rev-vdW-DF2 run on single Si adatom on the bare Ti termination of TiN(111) (remark: the program warned about an electronic state) finished: distance to the nearest Ti atom (at its lowest site) = 2.52 Å, height above the clean surface's outermost atom (at its lowest site) = 1.87 Å, Bader charge (at its lowest site) = -1.02 e, magnitude of its Hirshfeld spin moment (at its lowest site) = 0.01 μB